DFT results

With PBEsol+U, we obtain for BaO₆SrTiZr (Pmmm, no. 47) (remark: doubtful: it includes the strain energy of another functional's geometry) a formation energy referenced to the P4/mmm phases of Ba₂ZrTiO₆ and Sr₂ZrTiO₆ of 2.206 meV/atom.